Compound; Symmetry; System; Method; Remark; Result
RhSi; Pnma; nitrogen trapped by the silicon vacancy, N coordinated by 2 Si and 3 Rh; RPBE on rescaled r²SCAN geometries; not checked against measurements; "binding energy Eb between the vacancy and the N interstitial (zero-point vibrations omitted, positive if binding is favourable) 0.94 eV; N–vacancy binding energy (relative to interstitial N, positive for attraction, with r2SCAN ZPE correction) 0.98 eV"
Ni3Si; Pm-3m; nitrogen trapped by the nickel vacancy, nitrogen with 5 Ni in its first coordination shell; DFT-r2SCAN; not checked against measurements; "binding energy Eb between the vacancy and the N interstitial (zero-point vibrations omitted, positive if binding is favourable) 0.88 eV; ZPE-corrected binding energy of interstitial nitrogen to the vacancy (positive for attraction) 0.89 eV"
IrSi; Pnma; N trapped at a vacancy of Ir, N next to 3 Si and 1 Ir; RPBE on rescaled r²SCAN geometries; not checked against measurements; "binding energy Eb between the vacancy and the N interstitial (zero-point vibrations omitted, positive if binding is favourable) 1.61 eV; N–vacancy binding energy (relative to interstitial N, positive for attraction, with r2SCAN ZPE correction) 1.62 eV"
Al2Pt; Fm-3m; nitrogen trapped by the aluminum vacancy, 4-fold Al-coordinated N, one Pt atom transferred from the Pt to the Al sublattice; r²SCAN+rVV10 on rescaled r²SCAN geometries; "not checked against measurements; a lower, broken-up form of the interstitial isn't counted"; "binding energy Eb between the vacancy and the N interstitial (zero-point vibrations omitted, positive if binding is favourable) 1.04 eV; N–vacancy binding energy (relative to interstitial N, positive for attraction, with r2SCAN ZPE correction) 1.04 eV"
AlOs; Pm-3m; nitrogen trapped by the aluminum vacancy, N with 2 Al and 3 Os neighbors, one Os leaving its site to form the antisite Os_Al; RPBE on rescaled r²SCAN geometries; "not checked against measurements; the lone vacancy reconstructs, with one Os atom moved from its own site to a site of Al"; "binding energy Eb between the vacancy and the N interstitial (zero-point vibrations omitted, positive if binding is favourable) 0.80 eV; N–vacancy binding energy (relative to interstitial N, positive for attraction, with r2SCAN ZPE correction) 0.80 eV"
Al3Sc; Pm-3m; N trapped at a vacancy of Al, N next to 3 Al and 2 Sc; r²SCAN+rVV10 on rescaled r²SCAN geometries; not checked against measurements; "binding energy Eb between the vacancy and the N interstitial (zero-point vibrations omitted, positive if binding is favourable) 0.69 eV; N–vacancy binding energy (relative to interstitial N, positive for attraction, with r2SCAN ZPE correction) 0.67 eV"
Al3Ru2; I4/mmm; nitrogen trapped by the aluminum vacancy, energetically preferred Al site, 1 Al and 4 Ru in the coordination shell of N; RPBE on rescaled r²SCAN geometries; not checked against measurements; "binding energy Eb between the vacancy and the N interstitial (zero-point vibrations omitted, positive if binding is favourable) 0.70 eV; N–vacancy binding energy (relative to interstitial N, positive for attraction, with r2SCAN ZPE correction) 0.72 eV"
NiSi; Pnma; nitrogen trapped by the nickel vacancy, N coordinated by 3 Si and 1 Ni; DFT-r2SCAN; not checked against measurements; "binding energy Eb between the vacancy and the N interstitial (zero-point vibrations omitted, positive if binding is favourable) 1.98 eV; ZPE-corrected binding energy of interstitial nitrogen to the vacancy (positive for attraction) 1.98 eV"